Simulation summary

MoV3 (Fm-3m) / HSE12 / D(E) averaged from about 0.4 eV below to about 0.4 eV above EF 1.046 states/eV per atom
Bi2AuY, (101)-cut slab, ~8 Å slab cut parallel to {112} of the tetragonal parent structure, with P occupying the outermost Bi sites / BEEF-vdW / workfunction 4.3 eV
Ni3Rh2 (001) surface (Immm), thickness t = 12.8 Å / r2SCAN+rVV10 / magnetic moment 1.0 μB/atom
Zr3YN4 (Cmmm), neutral nitrogen monovacancy (next to 1 Y and 5 Zr), supercell size: 32 atoms, reference: pure elements / r²SCAN / formation energy 3.8 eV
Ga3In3STe5 (Cm) / HISS / calculated direct band gap 1.539 eV / harmonic mean of the directional hole effective masses 0.337 mₑ
CoCuAl12 (Cmmm) / EAM (force field) / modulus of rigidity (Hill average) 31.76 GPa / E_VRH 84.57 GPa / max. Γ phonon freq. (computed cell) 294.7 cm-1 / mixing energy relative to CuAl6 and CoAl6 in the I4/mmm structure 1.297 meV per atom / Poisson's ratio (Voigt–Reuss–Hill average) 0.331 / longitudinal wave velocity of the polycrystalline aggregate 6.145 km/s
W3MoS2Se4Te2 (P3m1), Br substituting for Se (site 3 of 4), 1 in 12 / rev-vdW-DF2 (remark: doubtful) / total spin moment ms of the cell 0.213 μ_B / maximum local spin moment 0.036 μ_B
2H-Au, substitutional copper atom, site fraction 1/36 / WC (remark: doubtful: it includes the strain energy of another functional's geometry) / energy of substitution 0.1 eV
Zn12Nb2TiTa (I4/mmm) / GGA-PBEsol / K0 136 GPa
CuAl5 (Pmmm), (110) surface, 9.0 Å film / HSE (remark: doubtful) / D(E) averaged from about 0.2 eV below to about 0.2 eV above EF 0.360 states/eV per atom
V4Cr2Mn3 (P-3m1), (10-11) surface, 12.6 Å film / HSE / calculated band gap Eg 0.0 eV
Zr8N8TeSe3 (Imm2) / PET-OMAD-S (machine-learned potential) / cell volume per atom 15 Å³/atom
Ge4SSe2Te (Pm), 2D form, layer count 2 / rVV10 (remark: doubtful) / conduction band minimum below the vacuum level 3.7 eV
ZnRuHf2 (P4/mmm), neutral zinc-on-ruthenium antisite defect, 32-site supercell / GGA-PBEsol / D(E) averaged from about 0.4 eV below to about 0.4 eV above EF 0.457 states/eV per atom
GaAl3PAs3 (Pmm2), neutral As vacancy (next to 4 Al), 32-atom cell / SCAN / calculated max. energy gap near EF 0.894 eV / calculated E_gap (HOMO-LUMO) 0.000 eV
MgTiAu4 (Cmmm) / GGA-PBEsol / cell volume per atom 17 Å³/atom